Cu₃O₁₆P₄Ti in No. 6 by DFT-r2SCAN → occupation n_3d per Cu atom 9.1, centre of gravity of the occupied Cu 3d states with respect to the top of the valence band -2.41 eV, occupation n_3d per Ti atom 1.9, centre of gravity of the occupied Ti 3d states with respect to the top of the valence band -4.34 eV, occupation n_3p per P atom 1.0, centre of gravity of the occupied P 3p states with respect to the top of the valence band -5.69 eV